{"compound": "V5MoFe2", "space_group": "I4/mmm", "method": "r2SCAN", "site-projected magnetic moment of Mo [Bohr magnetons]": 0.43, "site-projected magnetic moment of Fe [Bohr magnetons]": 2.20}
{"compound": "Fe2Pd8Au", "space_group": "C2/m", "method": "r2SCAN", "site-projected magnetic moment of Fe [Bohr magnetons]": 3.54, "site-projected magnetic moment of Au [Bohr magnetons]": 0.05}
{"compound": "MoHC2O3Cl6", "space_group": "P-1", "method": "r2SCAN+U+rVV10", "site-projected magnetic moment of Mo [Bohr magnetons]": 0.40}
{"compound": "FeRh12B6", "space_group": "Im-3", "method": "r2SCAN", "site-projected magnetic moment of Fe [Bohr magnetons]": 3.55, "site-projected magnetic moment of Rh [Bohr magnetons]": 0.33}